{"formula": "Sc₂Al₂Si₁₁C₁₁O₆", "sg": "P3m1, no. 156", "xc": "r²SCAN+rVV10", "formation energy [eV/atom]": -1.27}
{"formula": "RbLiCuPO₄", "sg": "P3₂, no. 145", "xc": "r2SCAN meta-GGA", "formation energy [eV/atom]": -2.02}
{"formula": "Ca₃Ti₅O₁₂", "sg": "R-3c, no. 167", "xc": "r²SCAN+U", "formation energy [eV/atom]": -3.37}
{"formula": "ZrAs₂ (zirconium diarsenide)", "sg": "P-3m1, no. 164", "xc": "r2SCAN meta-GGA", "formation energy [eV/atom]": -0.34}
{"formula": "Sc₃Mo₂Tl₂B₈", "sg": "P-6m2, no. 187", "xc": "r2SCAN meta-GGA", "formation energy [eV/atom]": -0.56}
{"formula": "CaSb₂O₄", "sg": "C2/m, no. 12", "xc": "r2SCAN meta-GGA", "formation energy [eV/atom]": -2.02}
{"formula": "CaTe₂O₇", "sg": "P3₁21, no. 152", "xc": "r2SCAN meta-GGA", "formation energy [eV/atom]": -1.49}
{"formula": "CsTa₃SnSb₄", "sg": "P6/mmm, no. 191", "xc": "r²SCAN+rVV10", "formation energy [eV/atom]": -0.30}
{"formula": "Hg₁₁RuTe₄S₈", "sg": "P1, no. 1", "xc": "r²SCAN+rVV10", "formation energy [eV/atom]": -0.12}
{"formula": "YIr₂O₆", "sg": "C2/m, no. 12", "xc": "r2SCAN meta-GGA", "formation energy [eV/atom]": -1.66}
{"formula": "Ca₅Sn₂As₆", "sg": "Pbam, no. 55", "xc": "r²SCAN+rVV10", "formation energy [eV/atom]": -1.05}
{"formula": "Ca₂LaYGa₂O₈", "sg": "Pmc2₁, no. 26", "xc": "r2SCAN meta-GGA", "formation energy [eV/atom]": -3.07}
{"formula": "USbO₅", "sg": "C2/c, no. 15", "xc": "r²SCAN+U", "formation energy [eV/atom]": -2.57}
{"formula": "ScV2O4", "sg": "P31", "xc": "r2SCAN meta-GGA", "formation energy [eV/atom]": -2.90}
{"formula": "La2CoCuGe2N2", "sg": "P-4m2", "xc": "DFT (PBEsol)", "formation energy [eV/atom]": -0.83}
{"formula": "Rb₇Ce₃EuGdS₁₂", "sg": "P2, no. 3", "xc": "r²SCAN+rVV10", "formation energy [eV/atom]": -1.93}